ordered Sn0.5Ge0.5O2 [Cmmm, orthorhombic] by rigid-ion Morse (force field) -> cell volume per atom 10.6 Å^3/atom